Simulation summary

Task: estimate the HSE06 hybrid DFT result for B jumping along the 148° Si(II)–O–Si(III) linkage (no. 19) in Si(001)/SiO2 interface model B strained by -1.2%.
Answer: E_f (relative to the atom in c-Si) 3.11 eV, site energy difference (final site minus initial site) 0.493 eV and migration barrier E_m 1.60 eV

Q: What does PET-MAD (a learned potential) give for Si migration along O-Si⁴⁺-O at the Si(111)/SiO2 interface under +4.0% strain (model A, around site 16, Si-O-Si angles 139° and 152°)?
A: The E_f (relative to the atom in c-Si) is 3.65 eV and the site energy difference (final site minus initial site) is 1.11 eV.

Task: estimate the PET-MAD (a learned potential) result for interfacial C migration in Si(001)/SiO2 at ε = -5.0% (model A, O–Si⁴⁺–O path around site 18, θ(Si–O–Si) = 144° and 154°).
Answer: E_f (relative to the atom in c-Si) 3.59 eV and site energy difference (final site minus initial site) 0.402 eV

Q: What does HSE06 hybrid DFT give for Ba hopping along Si³⁺-O-Si⁴⁺ at a Si(111)/SiO2 interface, model A (across 22: Si-O-Si 141°) at -2.4% strain?
A: The E_f (relative to the atom in c-Si) is -4.47 eV and the site energy difference (final site minus initial site) is 0.877 eV.

Task: estimate the PET-MAD (a learned potential) result for Ge hopping along Si³⁺-O-Ge(for Si⁴⁺) at a Si(110)/SiO2 interface, model C (across 13: Si-O-Si 136°) at -6.0% strain.
Answer: E_f (relative to the atom in c-Si) 3.66 eV and site energy difference (final site minus initial site) -1.60 eV

Q: What does PET-MAD (a learned potential) give for Ge hopping along C(for Si²⁺)-O-Si⁴⁺ at a Si(001)/SiO2 interface, model A (across 19: Si-O-Si 144°)?
A: The E_f (relative to the atom in c-Si) is 1.85 eV and the site energy difference (final site minus initial site) is 2.03 eV.

Q: What does PET-MAD (a learned potential) give for interfacial As diffusing along the Se-Si(IV)-O pathway at SiO2/Si(111) with Se in place of one O (model D, around site no. 27, θ(Si-O-Si) = 148° and 131°)?
A: The E_f (relative to the atom in c-Si) is 3.32 eV and the site energy difference (final site minus initial site) is 0.576 eV.

Task: estimate the PET-MAD (a learned potential) result for Sb hopping along Si⁰-Si¹⁺-O at a Si(111)/SiO2 interface, model A (entry 40: Si-Si 2.33 Å, Si-O-Si 140°).
Answer: E_f (relative to the atom in c-Si) 3.04 eV and site energy difference (final site minus initial site) -0.500 eV

Q: What does PET-MAD (a learned potential) give for the Ne atom diffusing along Si⁰–Si²⁺–O at the interface of SiO2 with (001)-oriented Si (model A, entry no. 12, Si–Si length 2.33 Å, Si–O–Si angle 138°)?
A: The E_f (relative to the atom in c-Si) is -2.70 eV and the migration barrier E_m is 0.182 eV.

Q: What does HSE06 (CP2K, on a learned potential's structure) give for P hopping along Si³⁺-O-Si⁴⁺ at a thick Si(001)/SiO2 interface, model D (across 22: Si-O-Si 152°) at +2.0% strain?
A: The E_f (relative to the atom in c-Si) is 2.01 eV and the site energy difference (final site minus initial site) is 0.154 eV.

Q: What does PET-MAD (a learned potential) give for As migration along the O-Si⁴⁺-O path at a rough Si(001)/SiO2 interface (around site 24, Si-O-Si angles 145° and 131°)?
A: The E_f (relative to the atom in c-Si) is 4.63 eV and the site energy difference (final site minus initial site) is -0.420 eV.

Q: What does r2SCAN (VASP, on a learned potential's structure) give for S hopping along O-Si⁴⁺-O in amorphous SiO2, model C (around 144: Si-O-Si 165° and 142°) at -3.0% strain?
A: The E_f (relative to the atom in c-Si) is 2.70 eV and the site energy difference (final site minus initial site) is -0.955 eV.